Simulation summary

formula  space group  method  mismatch between the occupied Ru d states and those of Pd [eV]
RuSn2  I4/mcm  r²SCAN  0.26